Computed values

Within GGA-PBEsol, rhombohedral SrCu₂Sn (R-3m) is found to have a θ_D from elastic constants of 255.3 K.
monoclinic Zr₅Sc₃Pb₈ (Cm) was studied in PET-OMAD-S (machine-learned potential), where its θ_D from elastic constants equals 180.3 K.
monoclinic AuCu₂NiSn₂ (C2/m) was studied in GGA-PBEsol, where its θ_D from elastic constants equals 267.9 K.
orthorhombic ScAgTiSe₄ (Imma) was studied in PET-OMAD-S (machine-learned potential), where its θ_D from elastic constants equals 229.6 K.
Within GGA-PBEsol, monoclinic SrAuSbTe₃ (P2₁/m) is found to have a θ_D from elastic constants of 164.8 K.
Within MACE-MPA-0 (machine-learned potential), monoclinic Sr₂Y₂O₅ (C2/m) is found to have a θ_D from elastic constants of 410.9 K.
monoclinic ordered In₀.₈Al₀.₂P₀.₄Sb₀.₆ (Cm) was studied in SevenNet-l3i5 (machine-learned potential), where its θ_D from elastic constants equals 216.8 K.
tetragonal ordered In₀.₈Al₀.₂P₀.₆Sb₀.₄ (I-4m2) was studied in GGA-PBEsol, where its θ_D from elastic constants equals 263.7 K.
Within WC, tetragonal ordered Ba₀.₅Sr₀.₅WO₄ (I-4) is found to have a θ_D from elastic constants of 281.6 K.
SrAgAl2Si (Imm2) was studied in GGA-PBEsol, where its θ_D from elastic constants equals 394.9 K.
Within GGA-PBEsol, orthorhombic Hf₅Ga (Cmmm) is found to have a θ_D from elastic constants of 224.2 K.
Within SevenNet-0 (machine-learned potential), monoclinic Ba₂Sc₂O₂Te₃ (C2/m) is found to have a θ_D from elastic constants of 198.4 K.
rhombohedral Mn₃NiSe₆ (R-3) was studied in MACE-MPA-0 (machine-learned potential), where its θ_D from elastic constants equals 229.1 K.
Within HSE, monoclinic FrAgSnCl₂F₄ (C2) is found to have a θ_D from elastic constants of 128.1 K.
Within PET-OMat-S (machine-learned potential), monoclinic ordered Ga₀.₅Al₀.₅BP₂ (Cm) is found to have a θ_D from elastic constants of 641.8 K.
Within GGA-PBEsol, orthorhombic ordered Zr₀.₅Ti₀.₅PtSi (Pmc2₁) is found to have a θ_D from elastic constants of 423.7 K.
rhombohedral Sn₄P₇N (R3) was studied in MACE-MPA-0 (machine-learned potential), where its θ_D from elastic constants equals 285.9 K.
Within GGA-PBEsol, CoVO4 (C2/m) is found to have a θ_D from elastic constants of 654.5 K.
Within PET-OMat-S (machine-learned potential), orthorhombic La₂ZrScBiSb (Imm2) is found to have a θ_D from elastic constants of 209.7 K.
Within GGA-PBEsol, monoclinic Sr₂Au₃Ag (Cm) is found to have a θ_D from elastic constants of 170.2 K.
ZnSnPBi (Cc) was studied in GGA-PBEsol, where its θ_D from elastic constants equals 221.8 K.
rhombohedral La₂RhSe (R-3m) was studied in GGA-PBEsol, where its θ_D from elastic constants equals 229.1 K.
Within LDA, orthorhombic NiSbAs (Pmn2₁) is found to have a θ_D from elastic constants of 332.9 K.
monoclinic InGa₂P₂Sb (Cm) was studied in PET-OMAD-S (machine-learned potential), where its θ_D from elastic constants equals 291.7 K.